Computed values

We ran r2SCAN on CrNb2Se4 in C2/m (-1% uniaxial strain along [100]) (remark: doubtful) and found that its density of states within about 0.2 eV of the Fermi energy is 0.790 states/eV per atom, its E_strain is 0.900 meV per atom and its longitudinal stress in uniaxial tension (+) or compression (−) is -1.451 GPa.
When 4H hexagonal metallic silver (-0.75% uniaxial strain along [1-100]) is calculated with r2SCAN, the density of states within about 0.2 eV of the Fermi energy is 0.260 states/eV per atom and the average Fermi velocity is 14.28 10⁵ m/s.
When C2TaTi in R-3m (+1.6% uniaxial strain along [1-100]) is calculated with PBEsol, the density of states within about 0.2 eV of the Fermi energy is 0.297 states/eV per atom, the E_strain is 3.983 meV per atom and the longitudinal stress in uniaxial tension (+) or compression (−) is 7.742 GPa.
We ran rev-vdW-DF2 on N4Nb2TaZr in P-6m2 (-1.5% uniaxial strain along [0001]) and found that its density of states within about 0.2 eV of the Fermi energy is 0.238 states/eV per atom, its E_strain is 4.440 meV per atom and its longitudinal stress in uniaxial tension (+) or compression (−) is -8.421 GPa.
When Se6SnWZr in P3m1 (at 6 GPa) is calculated with WC, the density of states within about 0.2 eV of the Fermi energy is 0.251 states/eV per atom.
We ran PBE on Ni3Pd in P4/mmm (-3.6% uniaxial strain along [110]) and found that its density of states within about 0.2 eV of the Fermi energy is 1.716 states/eV per atom, its spin polarization near the Fermi level is -78.08 %, its largest atomic spin magnetic moment is 0.743 Bohr magnetons, its E_strain is 7.056 meV per atom and its longitudinal stress in uniaxial tension (+) or compression (−) is -4.922 GPa.
When ordered Sn0.5Ge0.25Si0.25 in Pmm2 (-2.25% uniaxial strain along [100]) is calculated with PBEsol (remark: doubtful), the density of states within about 0.2 eV of the Fermi energy is 0.097 states/eV per atom.
We ran LDA on TiNbGa2 in Pmmm (-0.75% biaxial strain in the (001) plane) and found that its density of states within about 0.2 eV of the Fermi energy is 0.489 states/eV per atom, its average Fermi velocity is 4.794 10⁵ m/s, its E_strain is 1.774 meV per atom and its average in-plane stress (σ_xx + σ_yy)/2 (tensile > 0) is -2.300 GPa.